Simulation summary

- cubic PdSe₂ (palladium diselenide) (space group Pa3̄, No. 205), S atom occupying a Se lattice site, 1 in 16: r²SCAN electronic DOS in a window of about ±0.4 eV centered on the Fermi energy 0.551 states/eV per atom
- orthorhombic MgO₂Zn(100) slab (space group Cmmm, No. 65), 15.7 Å film: rigid-ion Morse (force field) surface energy 2.90 J/m²
- tetragonal CaClPSr(110) slab (space group P4/mmm, No. 123), 12.1 Å film: GGA-PBEsol ionization potential 3.39 eV
- PbTh, thin (112̄0)-oriented layer, about 9 Å thick, with Ge for the outermost Pb: GGA-PBEsol mean nearest-neighbour distance 3.148 Å, geometric thickness (center to center of the outermost atoms) 6.465 Å, distance from a substituent to the closest unsubstituted atom of the slab 2.999 Å